DFT results

We ran DFT (r2SCAN) on RuLi2F6 (space group P42/mnm) and found that its effective hole mass along the crystallographic c axis is 35 m₀.
We ran DFT (r2SCAN) on Al6PtLa2Ge4 (space group R-3m) and found that its average interband ε₂ between 800 and 2500 nm is 15.